Simulation summary

compound; system; theory; remark; result
hydroxylated α-cristobalite SiO2(101) (single silanols, 4.9 OH/nm²); "C atom (in C8H21HfO4; bonded to 2 H, O and C; C-O 1.45 Å, C-C 1.51 Å) of reacted Hf(OEt)4 (turned into C8H21HfO4 (with H from the slab, on O)), surface coverage 0.61 nm⁻²"; r2SCAN+rVV10; other products may be lower; "d_C-H 1.09 Å; z coordinate relative to the highest non-hydrogen atom of the slab without adsorbate 1.9 Å"
the reaction O2* → 2 O* on Ru(10-15) precovered with 5.9 C2H5 per nm²; 1.35 nm² cell; rev-vdW-DF2; "this method missed its lab check on clean surfaces' barriers; it may split as it lands; the layer has a lower arrangement that the search missed; the layer rearranges into a higher form than its reference, and a lower one may exist; the search may have missed a lower arrangement of the layer"; activation barrier relative to the adsorbed reactant 0.08 eV
intermediate complex in the ligand exchange TiI4 + AlCl3 → TiClI3 + AlCl2I in the gas phase; spin singlet, original and newly formed bonds coexisting; ωB97X-D3(BJ); -; "ΔS(298 K, 1 bar) relative to separated reactants -153.3 J/(mol K); Hirshfeld fragment charge (first reactant) 0.14 e"
6-atom Ta cluster on a single sheet of h-BN; most favorable stacked or standing-up configuration; r2SCAN+rVV10; -; "shortest Ta-Ta bond length in the cluster 2.47 Å; d_min(N_surf) 2.28 Å; cluster net charge from Bader analysis 1.07 e; μ_spin(cluster), Hirshfeld 0.0 Bohr magnetons; E_adh, frozen free-cluster reference (positive = bound) 2.43 eV"
the aqueous cleavage of the Si-N bond of Si(OH)3-NHSiH3 (a cluster model of silicon nitride) by HF2⁻; 3 further explicit waters, etchant at 1 mol/L, associative path; LC-ωPBE-D3(BJ)/SMD//B3LYP-D4; "this method missed its lab check; ωB97M-V's Si-N barriers are far below those from measured etch rates"; "maximum Gibbs energy rise from the reactants or any minimum to a later transition state at 25 °C 59.2 kJ/mol; log10 of the pseudo-first-order Eyring rate constant per bond in s⁻¹ at 25 °C and 1 mol/L etchant 2.4"
β-Si3N4(0001) with 6.0 OH and 6.0 NH per nm², carrying the product of O-H* + Ru(tmm)(CO)3 → O-Ru(CO)3(tmm·H)*; reaction Ru(CO)3(tmm·H)* + H2 → Ru(CO)2(tmm·H)(H2)* + CO, 10 Pa gas pressure, 1.50 nm² cell; transition-state theory on ωB97M-V//r2SCAN+rVV10; "not checked against measurements; a lower path may exist; the ligand could probably leave far faster unaided; the slab has a lower form"; "Arrhenius activation energy for reaction from the adsorbed state (250 °C) 0.94 eV; log10[k(250 °C)/s⁻¹] for the adsorbed precursor state reacting 4.4; log10 of the reverse rate constant in s⁻¹ at 250 °C 9.5; log10 of the reaction probability per impingement at T = 250 °C -8.3"
Si-terminated TaSi2(10-12) with one Ta atom 3.3 Å below the surface replaced by F; structural relaxation displaces fluorine from the site; rev-vdW-DF2; "this method missed its lab check on pure metals; a host atom moved far off its site; metastable, as the impurity lies lower away from the site"; "E_sub (F from HF(g) − ½H2(g), Ta to Ta(s)) 4.05 eV; energy change on moving the impurity to this site from an equivalent site 4.2 Å below the surface -0.15 eV"
splitting of GeCl2(OH)-OGeH3 (GeO2 model cluster) at the Ge–O bond by H2O2 (its O–O bond remaining unbroken) under aqueous conditions; 3 extra explicit H2O, [etchant] = 1 M, associative pathway; PBE0-D3(BJ)/SMD//B3LYP-D4; this method missed its lab check; "maximum Gibbs energy rise from the reactants or any minimum to a later transition state at 25 °C 56.5 kJ/mol; log10 of the pseudo-first-order Eyring rate constant per bond in s⁻¹ at 25 °C and 1 mol/L etchant 2.9"